one H trapped in an O vacancy in amorphous Ga$_2$O$_3$ by r²SCAN (remark: a learned potential made the glass; not checked against measurements) => standard deviation over sites of the lowest single-hop barrier (charge +1, from H on metal to a hydroxyl) 0.34 eV, standard deviation over sites of the lowest single-hop barrier (charge +1, H moves among the metals) 0.58 eV
HfNi2Si2 (I4/mmm), r2SCAN structure by r2SCAN + Boltzmann transport with a constant mean free path (remark: this method missed its lab check) => ordinary weak-field Hall coefficient at 295 K (negative if electron-like) (field along a) 1.04 ×10⁻¹⁰ m³/C, ordinary weak-field Hall coefficient at 295 K (negative if electron-like) (field along c) 0.164 ×10⁻¹⁰ m³/C, ordinary weak-field Hall coefficient at 295 K (negative if electron-like) (averaged over directions) 0.747 ×10⁻¹⁰ m³/C
amorphous GaZnO_x (Ga/Zn = 5/1), Ga atom (bonded to 4 O; 2.98 Å from the defect) at an O vacancy (charge 0; the missing O was bonded to 2 Ga and 1 Zn; nearest metals Ga at 1.6 Å, Ga at 1.8 Å, Zn at 2.5 Å, Ga at 3.0 Å and Ga at 3.3 Å) by HSE06 on r2SCAN geometries (remark: such values missed their lab check; a learned potential made the glass; the sign means little, as η is near 1) => quadrupole coupling C_Q of ⁷¹Ga -16.0 MHz
amorphous SiO$_2$ surface at a coverage of 4.1 OH per nm², C atom (in a molecule with no bond to the surface; bonded to H and 2 C; one of 5 alike) of intact adsorbed SiPh(OMe)3, adsorbate coverage of 0.69 per nm² by r2SCAN ΔSCF on r2SCAN+rVV10 geometries (remark: its lab check passed, but had no case like this; one small patch, and a learned potential made the glass; the surface is metastable, as it has a lower form) => core-level C 1s binding energy (from the vacuum level of the adsorbate-free surface, calibrated to one measured line) 289.63 eV
Xe + Os system (two neutral atoms in free space), lowest electronic state obtained, classical binary collision, repulsive part of the potential only, energy in the centre-of-mass frame by scalar-relativistic r2SCAN (remark: not checked against measurements) => momentum-transfer cross section (at 100 eV) 5.82 Å², momentum-transfer cross section (at 300 eV) 3.82 Å², momentum-transfer cross section (at 1000 eV) 2.20 Å², momentum-transfer cross section (at 3000 eV) 1.24 Å²
Si(100)-(2×1), with one H on each dimer atom, after replacing 3.4 H per nm² by Br, reaction H(surface) + HBr(g) → Br(surface) + H2(g), 1.18 nm² cell by HSE06//r2SCAN+rVV10 (remark: r2SCAN+rVV10 missed its lab check on metals) => mean reaction energy (from zero up to this coverage) -0.70 eV, mean reaction energy (from 1.7 per nm² up to this coverage) -0.69 eV
amorphous In-Ga oxide (In:Ga = 1:2), In atom (bonded to 5 O; 3.86 Å from the defect) at an O vacancy holding two H (charge +2; as one H on metal and a hydroxyl; the missing O was bonded to 4 Ga; nearest metals Ga at 1.8 Å, Ga at 2.0 Å, Ga at 2.2 Å, Ga at 2.2 Å and Ga at 3.3 Å) by HSE06 on r2SCAN geometries (remark: such values missed their lab check, which had only other elements; a learned potential made the glass) => quadrupole coupling C_Q of ¹¹⁵In -244 MHz
precursor complex for gas-phase conversion of HfCl$_4$ and Si(CH$_3$)(OSiH$_3$)$_3$ into Hf(CH$_3$)Cl$_3$ and SiCl(OSiH$_3$)$_3$, singlet; second reactant: a molecular model of a methyl; surface modeled: a low-k organosilicate by PW6B95-D3(BJ)//ωB97X-D3(BJ) (remark: not checked against measurements) => enthalpy at 298 K relative to the separated reactants -56.5 kJ/mol
polar orthorhombic (Pca21) Hf0.5Zr0.5O2 with Sn on 6.25% of the cation sites, stress-free, one quasi-random Hf15Zr15Sn2O64 cell, uniform polarization reversal with the polar and spacer layers swapping roles by LDA (remark: not checked against measurements) => energy of the reversed state relative to the start, with the dopants left in place 0.1 meV per formula unit, spontaneous polarization (half the charge switched along c) 55.3 μC/cm²
gaseous Ru(CO)3(tBu-dad), name: tricarbonyl(1,4-di-tert-butyl-1,4-diazabutadiene)ruthenium by ωB97M-V//ωB97X-D3(BJ) => Ru 4d share of the orbital emptied by vertical ionization 37 %, C 2p share of the orbital emptied by vertical ionization 28 %, C 2s share of the orbital emptied by vertical ionization 10 %, N 2p share of the orbital emptied by vertical ionization 9 %, O 2p share of the orbital emptied by vertical ionization 7 %, share of the orbital emptied by vertical ionization that lies outside the free atoms' occupied shells 7 %
(100) surface of Si$_{0.5}$Ge$_{0.5}$ in the 2×1 reconstruction with one Cl at each end of every dimer, etch step (*Ge)(*Si)(*SiCl)GeCl + Cl2(g) → (*Si)(*SiCl)GeCl2 + *GeCl (Cl2 breaking the Ge-Ge back bond), at the Ge that starts bonded to Cl at 2.16, Si at 2.40, Si at 2.47 and Ge at 2.44 Å, whose 2.44 Å bond breaks, 1.22 nm² cell by r2SCAN+rVV10 (remark: this method missed its lab check on barriers; a lower path may exist; one random arrangement of the alloy) => activation barrier (from the adsorbed state) 1.18 eV, transition-state energy (relative to the separated reactants) 0.98 eV, reverse barrier 2.35 eV, overall barrier (largest rise from any state to a later one) 1.18 eV
gas-phase dissociative electron attachment e⁻ + Ti(NEt2) → Ti⁻ + NEt2 by CCSD(T)//ωB97X-D3(BJ) (remark: not checked against measurements; a ground state's spin is unsure) => thermochemical threshold energy at 0 K 2.95 eV
the reaction SiH2Cl2* → SiHCl2* + H* on Si-terminated HfSi(210) (axes b < c < a) by harmonic transition-state theory on r2SCAN+rVV10//rev-vdW-DF2 (remark: the same calculation in rev-vdW-DF2 missed its lab check on barriers; it probably has a faster way to split) => log10 of the forward rate constant in s⁻¹ (200 °C) 11.4, log10 of the forward rate constant in s⁻¹ (300 °C) 11.7, log10 of the forward rate constant in s⁻¹ (400 °C) 11.9, log10 of the backward rate constant in s⁻¹ (300 °C, per site at unit coverages) 10.1, log10 of the reaction probability per collision from the gas (300 °C) 0.0
hydrolytic Si–N scission mediated by aqueous H$_3$PO$_4$ in a Si(NH$_2$)(OH)$_2$-NH$_2$ cluster representing silicon nitride, 3 additional explicit water molecules, 1 M etchant, associative mechanism by ωB97M-V/C-PCM//B3LYP-D4 (remark: this method missed its lab check) => Gibbs energy of the third intermediate relative to the separated reactants (adduct, 25 °C) -56.6 kJ/mol, Gibbs energy of the fourth transition state relative to the separated reactants (Si-N breaks, 25 °C) -36.0 kJ/mol, Gibbs energy of the product complex relative to the separated reactants (25 °C) -63.2 kJ/mol
L12 Ni$_3$Ge, r2SCAN-relaxed structure by r²SCAN => product ρλ of resistivity and mean free path (constant mean free path) 25.4 ×10⁻¹⁶ Ω m²
amorphous Si$_3$N$_4$ with 4.3 NH$_2$ and 4.3 NH per 100 Å² of surface, MoCl5 adsorbed on a full inhibitor layer of trichloro(propyl)silane (bound by Si(nPr)Cl3 + H* → SiC3H7Cl2* + HCl; 2.6 per nm²), 1.16 nm² supercell, gas pressure 10 Pa by transition-state theory on rev-vdW-DF2//r2SCAN+rVV10 (remark: not checked against measurements; one patch of a glass that a learned potential made; the slab has a lower form; with estimated vibrations) => log10 of the equilibrium fractional coverage by the intact molecule, ignoring reactions (400 °C) -8.5
gaseous COF2, name: carbonyl fluoride by binary-encounter-Bethe (BEB) theory on Hartree-Fock orbitals with an ωB97M-V threshold (remark: not checked against measurements) => total electron-impact ionization cross section at 15 eV 0.0590 Å², total electron-impact ionization cross section at 20 eV 0.411 Å², total electron-impact ionization cross section at 30 eV 1.65 Å², total electron-impact ionization cross section at 50 eV 3.26 Å², total electron-impact ionization cross section at 70 eV 4.01 Å², total electron-impact ionization cross section at 100 eV 4.41 Å²
glassy In$_2$O$_3$, reaction In-O + HF → In-F + H-O of one molecule with one In-O bond, attack on In bonded to 6 O, cleaving one typical 2.14 Å bond to O that links 3 In, at 100° and 118° to that bond by PBE0-D3(BJ) on r2SCAN+rVV10 geometries (remark: a learned potential made the glass; the molecule falls apart with no barrier; the attacked bond doesn't fully break) => calculated gap of the cell at Γ (in the product) 2.73 eV
hydroxylated monoclinic ZrO2(-111), with 4.5 bridging OH per nm², reaction HfCp2Cl2 → Hf(C5H5)2Cl* + Cl* (HfCp2Cl2 = dichlorobis(cyclopentadienyl)hafnium), 1.33 nm² cell by r2SCAN+rVV10 => Hf-O distance at the transition state (a bond that the reaction forms) 2.06 Å, Cl-Zr distance at the transition state (a bond that the reaction forms) 2.77 Å, Hf-Cl distance at the transition state (a bond that the reaction breaks) 3.13 Å, lower bound on the transition state's imaginary frequency 47 cm-1, zero-point correction to the transition-state energy (relative to the separated reactants) 0.02 eV
thermal ALD of Ir on Ir(111) from Ir(acac)(CO)2, then Si2H6, doses: 10 Pa for 2 s then 100 Pa for 10 s, with 5 s purges, acac: acetylacetonate by a mean-field microkinetic model on RPBE//rev-vdW-DF2 (worse than guessing on published processes) (remark: this model missed its lab check; the model has no sink for the precursor's carbon, so any that stays limits growth; no growth of Ir, with solid Ir3Si4 favoured; that may be false, as this functional puts deposition too far uphill) => net Ir growth per cycle (100 °C) 0.00 atoms/nm², net Ir growth per cycle (200 °C) 0.00 atoms/nm², net Ir growth per cycle (300 °C) 0.00 atoms/nm², net Ir growth per cycle (400 °C) 0.00 atoms/nm²
hydroxylated hexagonal La2O3(0001), with 10.0 OH per nm², etch step *La + *OH + HBr(g) → *La-Br + H2O(g) (HBr turning OH into H2O), surface unit cell of 1.20 nm² by r2SCAN+rVV10 (remark: not checked against measurements; a better way to the gas may need less; a higher saddle may lie on the way; a lower path may exist; the saddle covers only a later part of the step; the saddle may be that of another motion; the surface has many forms, and lower ones may exist; the surface is metastable, as it has a lower form) => overall barrier (largest rise from any state to a later one, desorption included) 0.96 eV
the reaction CH2NH* → CHNH* + H* on Co/Si-terminated CoSi(100) by RPBE//rev-vdW-DF2 => activation barrier from the adsorbed reactant 0.81 eV, energy of the transition state relative to the gas-phase reactant -0.42 eV
ScAuSi (P$\bar{6}$m2), r2SCAN-relaxed structure by r2SCAN + Boltzmann transport with a constant relaxation time (remark: this method missed its lab check on Hall coefficients for a constant mean free path; a component's sign depends on the scattering that is assumed) => ordinary weak-field Hall coefficient at 295 K (negative if electron-like) (field along a) 73.4 ×10⁻¹⁰ m³/C, ordinary weak-field Hall coefficient at 295 K (negative if electron-like) (field along c) 180 ×10⁻¹⁰ m³/C, ordinary weak-field Hall coefficient at 295 K (negative if electron-like) (averaged over directions) 109 ×10⁻¹⁰ m³/C
MoSi2 (I4/mmm), Cl on Si's site by GGA-PBEsol (remark: not checked against measurements) => formation energy relative to that of Cl's most stable site (extreme Mo-rich limit, where a native defect costs no energy) 0.00 eV, formation energy relative to that of Cl's most stable site (extreme Si-rich limit, where a native defect costs no energy) 2.36 eV, formation energy relative to that of Cl's most stable site (chemical potentials midway between their two extremes) 0.00 eV
molybdenum (Im$\bar{3}$m), Mo-site Mn at the energy barrier top for 1/2[11$\bar{1}$] shear on (112) by RPBE on r2SCAN geometries (remark: not checked against measurements) => segregation energy (on the site nearest the fault plane, negative if bound) -0.339 eV
ferroelectric orthorhombic hafnium oxide, hydrogen in an interstitial position, charge +1, C1 symmetry, local vibrational mode: the 3rd highest of 3, a bend or wag of H across its bond to O by HSE06 at r2SCAN's lattice (remark: may lie within the host's longitudinal optical band) => harmonic wavenumber 835 cm-1
adlayer of HfCp on Hf/N-terminated HfN(100), 1.03 nm² surface supercell by optB88-vdW//rev-vdW-DF2 (remark: not checked against measurements) => mean formation energy per adsorbate (1.0 per nm², against Hf(s), CH4(g) and H2(g)) 5.06 eV, mean formation energy per adsorbate (3.9 per nm², against Hf(s), CH4(g) and H2(g)) 3.89 eV
interstitial O in amorphous InGaZnO4 (cooled at 3 K/ps), at a site where it rests at charge 0 as a peroxide ion, with O bonded to Ga at 2.06 Å, In at 2.37 Å, In at 2.44 Å, and O bonded to Ga at 1.86 Å, In at 2.44 Å by DD-PBE0 (remark: a learned potential made the glass; not checked against measurements, and a related check on crystals missed; a single hole may be bound too weakly; one site in one model; includes a lasting rearrangement of the glass) => transition level below conduction band (0/-1) 0.82 eV, transition level above valence band (0/-1) 2.69 eV
amorphous 5:1:3 indium-gallium-zinc oxide, In atom (bonded to 5 O; 3.86 Å from the defect) at an O vacancy holding one H (charge +1; as H on metal; the missing O was bonded to 3 In and 1 Zn; nearest metals Zn at 1.8 Å, In at 2.2 Å, In at 2.3 Å, In at 2.5 Å and In at 3.6 Å) by r²SCAN (remark: such values missed their lab check, which had only other elements; a learned potential made the glass) => quadrupole coupling C_Q of ¹¹⁵In 186 MHz, field-gradient asymmetry η 0.19
cleavage of the Si–Si bond in the Si cluster model SiH$_2$(OH)-SiH$_2$OH by aqueous F⁻, 3 additional explicit water molecules, 1 M etchant, associative mechanism by ωB97M-V/C-PCM//B3LYP-D4 (remark: this method missed its lab check) => Gibbs energy of the reactant complex relative to the separated reactants (25 °C) 6.7 kJ/mol, Gibbs energy of the first transition state relative to the separated reactants (Si-F forms, 25 °C) 28.0 kJ/mol, Gibbs energy of the first intermediate relative to the separated reactants (adduct, 25 °C) 16.0 kJ/mol, Gibbs energy of the second transition state relative to the separated reactants (Si-Si breaks, 25 °C) 52.1 kJ/mol, Gibbs energy of the second intermediate relative to the separated reactants (with the bond broken and a new group on the center, 25 °C) 42.5 kJ/mol, Gibbs energy of the product complex relative to the separated reactants (25 °C) -104.4 kJ/mol
cyclohexa-1,3-diene on the Rh(211) surface, 1.78 nm² cell, chd: 1,3-cyclohexadiene by optB88-vdW//rev-vdW-DF2 (remark: not checked against measurements; lies above a mixture of thinner and denser layers in rev-vdW-DF2) => mean adsorption energy per adsorbate (negative if bound) (2.8 per nm²) -2.16 eV
AlN(10-10), with one F on each top Al and one H on each top N, Cl atom (bonded to Hf; one of 4 alike) of intact adsorbed HfCl4, coverage 1.08 per nm² by r2SCAN on r2SCAN+rVV10 geometries => Bader charge of Cl (ground state) -0.56 e, Bader charge of Cl (with the core hole, counting its charge) 0.13 e, adsorbate's gain of Bader electrons with the core hole (which overstates the charge transfer) 0.10, range of the initial-state Cl 2p3/2 shifts over the like atoms (highest less lowest) 0.11 eV